Computed values

[r2SCAN] amorphous Al0.65Si0.35O0.803N0.581 (remark: a learned potential made the glass): static dielectric constant = 8.98
[r2SCAN] amorphous Si0.89Ca0.11O0.598N0.861 (remark: a learned potential made the glass): static dielectric constant = 8.01
[r2SCAN] amorphous 83SiO2·17Ta2O5 (remark: a learned potential made the glass): formation energy = -2.922 eV/atom
[r2SCAN] amorphous Ge31Sb7Se62 (remark: a learned potential made the glass): static dielectric constant = 11.7